- triclinic Ba$_7$Rh$_2$Ag$_2$ in P$\bar{1}$: r²SCAN nearest-neighbour spacing d(Ag–Ag) 2.91 angstrom, nearest-neighbour Ba–Rh distance 3.00 angstrom, nearest-neighbour Ba–Ag distance 3.46 angstrom
- orthorhombic Ce$_2$ZrS$_5$ in Pnma: r²SCAN magnetic moment at the Ce site 0.98 μB
- hexagonal Y$_3$RuIn$_3$Ge$_2$ in P$\bar{6}$2m: r²SCAN DOS at E$_F$ 0.28 per eV per atom
- RbK2PdF5 in P4/mbm: HSE theoretical energy gap 4.70 eV
- hexagonal SrAg$_4$Al$_6$ in P$\bar{6}$m2: r²SCAN wavelength at the reflectance minimum 480 nm, reflectivity at the dip 62 %
- orthorhombic LaBi$_2$ in Cmmm: r2SCAN+rVV10 DOS at E$_F$ with SOC 0.45 per eV per atom
- tetragonal VRh$_2$Cu in P4/mmm: r²SCAN formation energy -0.28 eV/atom
- monoclinic Ag$_4$CuSn$_3$Se$_8$ in C2/m, 119Sn nuclear gamma resonance (NGR) spectrum: r²SCAN average Mössbauer isomer shift (IS) referenced to CaSnO$_3$ or SnO$_2$ 2.54 mm/s